First-principles data

## monoclinic ordered YSc0.5AlIn0.5N3 (C2/m, no. 12)
r²SCAN+rVV10 results
remark: doubtful: it includes the strain energy of another functional's geometry
energy relative to the composition-weighted average of Y2Sc3InN6 and Y2Al3InN6 in their C2/m forms: 53.43 meV/atom

## monoclinic ordered YScAl0.5In0.5N3 (Cm, no. 8)
PBE0 results
remark: doubtful: it includes the strain energy of another functional's geometry
energy relative to the composition-weighted average of Y2Sc3InN6 and Y2Al3InN6 in their C2/m forms: 40.35 meV/atom